Computed values

compound  symmetry  system  theory  remark  result
orthorhombic Ga2Al2AsSb3  Fmm2  -  r2SCANh  -  cell volume per atom 27 Å³/atom
rhombohedral CdCr2VO6  R3  -  SevenNet-0 (machine-learned potential)  -  bulk modulus B_0 170 GPa
tetragonal Ba2SH2  I4/mmm  cell parameters taken from Ra2SH2  GGA-PBEsol  -  theoretical direct band gap 2.232 eV
rhombohedral CoAuSn6  R-3  -  SevenNet-0 (machine-learned potential)  -  elastic constant C44 9.89 GPa; Poisson's ratio (Hill) 0.429; v_L (polycrystal) 3.024 km/s; polycrystalline shear wave velocity 1.066 km/s; θ_D from the mean sound velocity 123.5 K
trigonal LaScO3  P3m1  -  DFT-LDA  -  formation enthalpy -3.7 eV/atom
tetragonal CSe2  P4_2/mnm  -  optB88-vdW  without LO-TO splitting  maximum zone-center phonon frequency (no LO-TO splitting) 1227 cm^-1
cubic Rh4Co4Hg4Al3Ga  P-43m  at 1.5 GPa  GGA-PBEsol  -  spin polarisation near the Fermi level -16.94 %; maximum spin magnetic moment on a single atom 0.223 μB
tetragonal AgCu5P  P4/mmm  ε_biax = +1.2% in the (100) plane  MACE-MPA-0 (machine-learned potential)  -  cell volume per atom 14 Å³/atom
Cd2CuC10N4O8H14Cl4  P-1  -  BEEF-vdW  -  formation enthalpy -0.6 eV/atom
tetragonal NiAgBi4  P4/mmm  -  SevenNet-l3i5 (machine-learned potential)  -  lowest ω_opt(Γ) (< 0 if imaginary) 29.29 cm^-1
trigonal ZrSe2O6  P-3m1  ε_biax = +1.5% in the (0001) plane  DSH  -  theoretical direct band gap 6.792 eV
Lu2Br5  P21/m  +1.5% uniaxial strain along [010]  r2SCAN+D3(BJ)  -  longest Lu bond length in the first coordination shell 3.049 Å; mean strain normal to the load axis -0.527 %